compound & space group & theory & result & measured \\
\hline
tetragonal YRhSbO & P4/nmm & r²SCAN & ε″ (interband, 0.5 eV) 7.9; ε″ (interband, 0.75 eV) 7.9; ε″ (interband, 1 eV) 10; ε″ (interband, 1.25 eV) 8.2; ε″ (interband, 1.5 eV) 7.1; ε″ (interband, 2 eV) 13 & - \\
orthorhombic AuZrTe$_{2}$ & Amm2 & r2SCAN+rVV10 & Au 5d PDOS per atom integrated over occupied states 9.5; normalized first moment of the occupied Au 5d projected density of states about E$_{F}$ -5.13 eV; Zr 4d PDOS per atom integrated over occupied states 3.0; normalized first moment of the occupied Zr 4d projected density of states about E$_{F}$ -3.09 eV; Te 5s PDOS per atom integrated over occupied states 1.8; normalized first moment of the occupied Te 5s projected density of states about E$_{F}$ -12.23 eV & - \\
orthorhombic CaLaAgSe$_{3}$ & Cmcm & r2SCAN+rVV10 & calculated minimum vertical gap between the valence and conduction bands 1.99 eV & - \\
hexagonal PdZn$_{15}$ & P$\bar{6}$m2 & r²SCAN & K$_{0}$ 105 GPa & - \\
tetragonal Mg$_{3}$Ir$_{4}$Al & P4/mmm & r²SCAN & CIELAB lightness L* 76; CIELAB a* 4; CIELAB b* 1; metric chroma C*$_{ab}$ 4 & - \\
tetragonal NbPdGa & I4mm & r²SCAN & K$_{0}$ 183 GPa & - \\
monoclinic La$_{3}$NSe$_{3}$ & C2/m & r2SCAN+rVV10 & distance to the convex hull 65 meV/atom; atomization energy per atom 5.83 eV per atom; density 5.82 g/cm3 & - \\
tetragonal LaIr$_{2}$GaGe & P4/nmm & r²SCAN & CIELAB lightness L* 75; CIELAB a* -5; CIELAB b* -1; metric chroma C*$_{ab}$ 5 & - \\
strontiohurlbutite (SrBe$_{2}$(PO$_{4}$)$_{2}$) & - & r²SCAN & shear modulus 50.7 GPa; Young's modulus 127 GPa; Poisson's coefficient ν 0.25; density 3.24 g/cm3; bulk modulus 81.2 GPa; universal anisotropy index A^U 0.62 & density = 3.244 g/cm³ (strontiohurlbutite, calculated from X-ray cell, X-ray diffraction) \\
LaSc5Zn4 & P4/mmm & r²SCAN & ε″ (interband, 3 eV) 9.8; ε″ (interband, 5 eV) 6.2 & - \\
monoclinic Sr$_{3}$Ag$_{2}$Au$_{4}$ & C2/m & r²SCAN & density of states at the Fermi level 0.31 per eV per atom & - \\
AgSCN & C2/c & r²SCAN & average Bader charge of Ag 0.54 e; average Bader charge of C 0.61 e; average Bader charge of N -1.36 e; average Bader charge of S 0.21 e & - \\
tetragonal KBaSbO$_{4}$ & I4mm & r²SCAN & average Bader charge of K 0.83 e; average Bader charge of Ba 1.58 e; average Bader charge of Sb 3.02 e; average Bader charge of O -1.36 e & - \\
monoclinic Ba$_{2}$HOAt & C2/m & r²SCAN & r²SCAN bandgap excluding SOC 3.34 eV & - \\
rhombohedral Ca$_{3}$Ni$_{8}$Au & R3m & r²SCAN & net spin moment 0.2 μB per atom & - \\
tetragonal Ba$_{2}$IBrF$_{2}$ & P4mm & r2SCAN+rVV10 & V$_{zz}$(I) -0.041 ×10²¹ V/m²; quadrupole asymmetry parameter for iodine 0.00; I quadrupolar coupling magnitude 0.688 MHz; highest I NQR frequency 0.206 MHz; V$_{zz}$(Br) -2.77 ×10²¹ V/m²; quadrupole asymmetry parameter for bromine 0.00 & - \\
monoclinic CaBr$_{2}$·2H$_{2}$O & C2/m & r2SCAN+rVV10 & electron effective mass along a direction 19° from [101] 0.37 m₀; electron effective mass m$_{e}$* along the b direction 0.38 m₀; electron effective mass along a direction 16° from [10$\bar{1}$] 0.46 m₀ & - \\
monoclinic Ca$_{2}$Ir$_{2}$InGa$_{3}$ & Cm & r²SCAN & bare plasma frequency ω$_{pl}$ 4.57 eV; root-mean-square Fermi velocity 5.73 ×10⁵ m/s; ρλ 14.4 ×10⁻¹⁶ Ω m²; minimum plasma frequency 2.85 eV; maximum Drude plasma frequency 5.25 eV; figure of merit ρλ along the optimal transport axis 10.7 ×10⁻¹⁶ Ω m² & - \\
tetragonal Pd$_{9}$ZnBi$_{2}$ & P4/mmm & r²SCAN & Pd 4d PDOS per atom integrated over occupied states 9.4; normalized first moment of the occupied Pd 4d projected density of states about E$_{F}$ -2.59 eV; Zn 3d PDOS per atom integrated over occupied states 10; normalized first moment of the occupied Zn 3d projected density of states about E$_{F}$ -6.86 eV; Bi 6s PDOS per atom integrated over occupied states 1.7; normalized first moment of the occupied Bi 6s projected density of states about E$_{F}$ -11.19 eV & - \\
monoclinic Fe$_{2}$Pd$_{8}$In & C2/m & r²SCAN & calculated bandgap 0.0 eV & - \\
orthorhombic Ti$_{4}$PtZn$_{3}$ & Pmma & r²SCAN & Ti-site μ$_{spin}$ magnitude (incl. SOC) 0.73 μ_B & - \\
tetragonal Ca$_{2}$Ni$_{4}$ZnAs$_{3}$ & P$\bar{4}$m2 & r²SCAN & Ni 3d PDOS per atom integrated over occupied states 9.0; normalized first moment of the occupied Ni 3d projected density of states about E$_{F}$ -1.98 eV; Zn 3d PDOS per atom integrated over occupied states 10; normalized first moment of the occupied Zn 3d projected density of states about E$_{F}$ -7.67 eV; As 4s PDOS per atom integrated over occupied states 1.7; normalized first moment of the occupied As 4s projected density of states about E$_{F}$ -11.96 eV & - \\
orthorhombic TaV$_{5}$Mo$_{6}$ & Immm & r²SCAN & real part of the dielectric function at 633 nm -0.69; absorptive part ε$_{2}$ of the complex permittivity for 633 nm light 27 & - \\
trigonal La$_{3}$Ag$_{2}$Al & P$\bar{3}$m1 & r²SCAN & La 5d PDOS per atom integrated over occupied states 2.2; normalized first moment of the occupied La 5d projected density of states about E$_{F}$ -1.76 eV; La 4f PDOS per atom integrated over occupied states 0.1; normalized first moment of the occupied La 4f projected density of states about E$_{F}$ -1.34 eV; Ag 4d PDOS per atom integrated over occupied states 9.7; normalized first moment of the occupied Ag 4d projected density of states about E$_{F}$ -5.03 eV & - \\
tetragonal HfMnRh$_{2}$ & P4/mmm & r²SCAN & Mn-site μ$_{spin}$ magnitude (incl. SOC) 4.14 μ_B; Rh-site μ$_{spin}$ magnitude (incl. SOC) 0.42 μ_B & - \\
orthorhombic Yb$_{2}$BeSi$_{3}$ & Fmmm & r²SCAN & average interband dielectric loss factor ε″ over the 800–2500 nm band 25 & - \\
orthorhombic SrAg$_{3}$Au & Cmcm & r²SCAN & ε″ (interband, 0.5 eV) 81; ε″ (interband, 0.75 eV) 48; ε″ (interband, 1 eV) 23; ε″ (interband, 1.25 eV) 16; ε″ (interband, 1.5 eV) 12; ε″ (interband, 2 eV) 12 & - \\
CaAs3 & P-1 & r²SCAN & elastic constant C$_{11}$ 105 GPa; elastic constant C$_{12}$ 21.2 GPa; elastic constant C$_{13}$ 21.3 GPa; elastic constant C$_{22}$ 78.4 GPa; elastic constant C$_{23}$ 24.7 GPa; elastic constant C$_{33}$ 98.5 GPa & - \\
TlNiInF6 & P312 & r2SCAN+U & Ni–F nearest-neighbor distance 2.02 angstrom; In–F nearest-neighbor distance 2.09 angstrom; Tl–F nearest-neighbor distance 2.79 angstrom & - \\
monoclinic K$_{2}$MgUTe$_{4}$ & P2/m & r2SCAN+rVV10 & N(E$_{F}$) including spin-orbit coupling 0.30 per eV per atom & - \\
ullmannite-type IrSbSe & P2$_{1}$3 & r²SCAN & B/G ratio 1.58; compressional wave velocity 4.93 km s⁻¹; shear wave velocity 2.89 km s⁻¹; v$_{m}$ 3.20 km s⁻¹; Debye temperature T$_{D}$ 351 K; theoretical minimum κ$_{L}$ 0.80 W m-1 K-1 & - \\
tetragonal CoMnSe$_{2}$ & P$\bar{4}$m2 & HSE & calculated minimum vertical gap between the valence and conduction bands 2.30 eV & - \\